Computed values

## HfCu2Ga2 in I4/mmm, No. 139
r2SCAN results
Hf 5d partial density of states at the Fermi level per eV per Hf atom: 0.82
Cu 3d partial density of states at the Fermi level per eV per Cu atom: 0.11
Ga 4s partial density of states at the Fermi level per eV per Ga atom: 0.034
Ga 4p partial density of states at the Fermi level per eV per Ga atom: 0.24

## C24H26N2O14Zn2 in P-1
r2SCAN+rVV10 shifted to the HSE06 gap results
refractive index n at 39° from [100] (λ = 589 nm): 1.57
index of refraction at 589 nm for light polarized 35° from the c-axis: 1.87
index of refraction at 11° to the b-axis for a wavelength of 589 nm: 1.90

## Ca5Sn2N6 in C2/m, No. 12
HSE06 results
calculated band gap: 2.37 eV

## Tb2NpN4 in Pbam, No. 55
r2SCAN results
remark: 4f levels left out
E_hull: 0.0 meV atom⁻¹
crystal density: 10.27 g/cc
net magnetic moment excluding 4f moments: 0.00 μB per formula unit